DFT results

We ran r²SCAN ΔSCF on r²SCAN+rVV10 geometries on a Cl atom (in BCl; bonded to B) of reacted BCl3 (split into BCl (on W) and 2 × Cl (on W)) on W(110) (clean surface) (at a coverage of 0.88/nm²) (remark: not checked against measurements; other products may be lower) and found that its Cl 2p3/2 BE shift (after adding the work function of the surface without adsorbates, reference: Cl attached to B in BCl₃ vapor) is -3.53 eV, its Cl 2p3/2 initial-state shift vs. B-bound Cl in BCl₃(g), adsorbate-free surface work function added is -0.66 eV and its final-state contribution to the Cl 2p3/2 core-level shift relative to Cl bonded to B in gas-phase BCl₃, with the work function of the adsorbate-free surface added is -2.87 eV.
We ran r²SCAN on a Si dangling bond (backed by two Si and one Ge) with added H near the interface of HfO2/SiO2 on Si0.5Ge0.5(001) strained to Si (depth 0.6 Å in Si₀.₅Ge₀.₅, interface 4 = lower (001) Si₀.₅Ge₀.₅ face meeting SiO₂) (remark: one site in one model; a lower structure may be missing; the same calculation in HSE06 missed its lab check) and found that its passivation reaction energy relative to H₂ molecules, with the Fermi level at Si₀.₅Ge₀.₅ midgap (negative if exothermic) is -0.86 eV.
We ran r²SCAN+rVV10 on rescaled PBEsol geometries on a (3 3 2)-oriented TiN surface [Fm3̄m] (unreconstructed stepped surface with N-terminated (111) terraces, edge termination favoured by PBEsol at midpoint chemical potentials, minimum coordination number 3 (on N), N-deficient by 0.67 atoms per period vs. bulk and terraces) (remark: not checked against measurements; a single point with large forces left, so relaxing it would change the energy) and found that its surface energy σ (chemical potentials midway between the pure elements' limits) is 3.37 J/m2.
When gaseous SbH2(NH2) (name: amidodihydridoantimony) is calculated with ωB97M-V without VV10//ωB97X-D3(BJ) (remark: not checked against measurements), the electronic contribution to the mean static polarizability is 8.01 Å^3.
We ran harmonic transition-state theory on optB88-vdW//rev-vdW-DF2 on the reaction SiCl2SiCl3* → SiCl3* + SiCl2* on Co/Si-terminated CoSi(100) (remark: the same calculation in rev-vdW-DF2 missed its lab check on barriers; an adsorbate has partly split; the saddle has no imaginary mode on a rigid slab; the barrier may be far too high, as the path may not begin at the reactant's lowest pose) and found that its log10 of the forward rate constant in s⁻¹ at 200 °C is 9.8, its log10 of the forward rate constant in s⁻¹ at 300 °C is 10.4 and its log10 of the forward rate constant in s⁻¹ at 400 °C is 10.8.
When a freestanding 0.92-nm-thick (111)-oriented thin film of CoSi₂ [Fm3̄m] (atomic layers: 9, termination: Si on Co (both surfaces), as-cut outer layer spacing: 0.77 Å) is calculated with RPBE on rescaled r²SCAN geometries (remark: this method missed its lab check on elements' work functions), the workfunction ϕ is 5.10 eV.
When a slab model of the tetragonal Hf₀.₅Zr₀.₅O₂ (100) surface (P42/nmc, free-standing, 8 cation layers) (indexing basis (a, b, c) = (3.6, 3.6, 5.2) Å, interleaved Hf and Zr planes, 2×1 surface mesh, both faces bare) is calculated with r²SCAN+rVV10 (remark: not checked against measurements; it may have no barrier to the lower form; only metastable; the k-mesh can miss a band edge), the E_vac − E_CBM(bulk) at the surface with the higher vacuum level is 3.70 eV and the electron affinity E_vac − E_C (bulk E_C, lower of the two faces' vacuum levels) is 2.20 eV.
When amorphous InGaZnO₄ (quenching rate = 3 K/ps) with one O atom replaced by F (where the host O had one 1.98 Å bond to Zn and three bonds to In of 2.15, 2.17 and 2.19 Å) is calculated with r²SCAN (remark: a learned potential made the glass; not checked against measurements; one site in one model), the transition level (+/-) below E_c is -1.44 eV.
When loss of neutral AlCl₂ on electron ionization of gaseous AlCl₂(NiPr₂) to leave a rearranged NiPr₂⁺ cation and 2 free electrons is calculated with r²SCAN-D4//ωB97X-D3(BJ) (remark: not checked against measurements), the thermochemical threshold E_th(0 K) is 8.87 eV.
When *CH₃CHC(O)CHCCHC + *O → *CH₂CHC(O)CHCCHC + *OH on Ru(0001) is calculated with RPBE//rev-vdW-DF2 (remark: not checked against measurements), the reaction energy relative to isolated adsorbed species, without coadsorbate interactions is 0.32 eV.
When Zn diffusion by exchange with a vacancy in TiC [Fm3̄m] (C-site substitutional–vacancy pair, vacancy also on the C site) is calculated with r²SCAN (remark: not checked against measurements; activation energies built on it missed their lab check), the activation energy for migration in three dimensions is 2.86 eV and the energy of the highest solute–vacancy exchange transition state above the lowest-energy solute–vacancy pair is 1.49 eV.
We ran r²SCAN+rVV10 on the reaction Hf-O + NH3 → Hf-NH2 + H-O of one molecule with one Hf-O bond in HfSiO₄ glass (for a single typical 2.07 Å bond, target Hf 6-fold coordinated by O, leaving O attached to 1 Si and 2 Hf at 100° and 141° to the bond) (remark: this method missed its lab check on reaction energies; a learned potential made the glass; other bonds change too; the search is unsure in glasses with a metal; the attacked bond doesn't fully break) and found that its reaction free energy (25 °C, 1 bar of each gas) is 1.13 eV, its reaction free energy (400 °C, 1 bar of each gas) is 1.79 eV and its reaction free energy (900 °C, 1 bar of each gas) is 2.63 eV.